Simulation summary

Formula & Case & Theory & Remark & Result \\
\hline
gaseous NbO(NH2)2 & name: diamidooxoniobium & ωB97M-V//ωB97X-D3(BJ) & not checked against measurements & vertical ionization energy 7.32 eV; adiabatic ionization energy 7.04 eV; vertical electron affinity 0.52 eV; adiabatic electron affinity 0.63 eV; anion vertical detachment energy 0.65 eV \\
gaseous La(OH)2 & name: dihydroxolanthanum & PBE0-D3(BJ)//ωB97X-D3(BJ) & not checked against measurements & vertical ionization energy 5.14 eV; adiabatic ionization energy 4.97 eV; vertical electron affinity 0.54 eV; adiabatic electron affinity 0.51 eV; anion vertical detachment energy 0.58 eV \\
gaseous RuBr(CO)3 & name: bromotricarbonylruthenium & ωB97M-V//ωB97X-D3(BJ) & not checked against measurements & vertical ionization energy 8.95 eV; adiabatic ionization energy 8.02 eV; vertical electron affinity 2.39 eV; anion vertical detachment energy 3.47 eV \\
gaseous RhCp(SMe2) & name: (cyclopentadienyl)(dimethyl sulfide)rhodium & ωB97M-V//ωB97X-D3(BJ) & not checked against measurements; a ground state's spin is unsure & vertical ionization energy 6.03 eV; adiabatic ionization energy 5.78 eV; vertical electron affinity 0.19 eV; adiabatic electron affinity 0.61 eV \\
gaseous SnF(OH) & name: fluoro(hydroxo)tin & CCSD(T)//ωB97X-D3(BJ) & not checked against measurements & vertical ionization energy 10.74 eV; adiabatic ionization energy 10.32 eV; vertical electron affinity 0.59 eV; adiabatic electron affinity 0.76 eV; anion vertical detachment energy 0.89 eV \\
gaseous SiMe2(nBu) & name: butyldimethylsilicon & ωB97M-V//ωB97X-D3(BJ) & not checked against measurements & vertical ionization energy 6.88 eV; adiabatic ionization energy 5.59 eV; vertical electron affinity 0.32 eV; anion vertical detachment energy 1.53 eV \\
gaseous SiMe3(NHSiMe3) & name: hexamethyldisilazane (HMDS) & B2GP-PLYP-D3(BJ)//ωB97X-D3(BJ) & not checked against measurements & vertical ionization energy 8.77 eV; adiabatic ionization energy 8.28 eV \\
gaseous AlH2(CF3) & name: dihydrido(trifluoromethyl)aluminium & CCSD(T)//ωB97X-D3(BJ) & - & vertical ionization energy 11.58 eV \\
gaseous RuF3(NH2) & name: amidotrifluororuthenium & ωB97M-V//ωB97X-D3(BJ) & not checked against measurements; a ground state's spin is unsure; spin-contaminated & vertical ionization energy 10.44 eV \\
gaseous LaH(OMe)2 & name: hydridodimethoxolanthanum & CCSD(T)//ωB97X-D3(BJ) & not checked against measurements & vertical ionization energy 8.17 eV; adiabatic ionization energy (the cation is rearranged) 6.90 eV; vertical electron affinity 0.48 eV; adiabatic electron affinity 0.55 eV; anion vertical detachment energy 0.66 eV \\
gaseous PF3 & name: phosphorus trifluoride & ωB97M-V//ωB97X-D3(BJ) & - & vertical ionization energy 12.18 eV \\
gaseous VCl3(SH) & name: trichloro(sulfanyl)vanadium & PBE0-D3(BJ)//ωB97X-D3(BJ) & not checked against measurements & vertical ionization energy 9.22 eV; adiabatic ionization energy 9.06 eV; vertical electron affinity 3.14 eV; adiabatic electron affinity 3.62 eV; anion vertical detachment energy 3.99 eV \\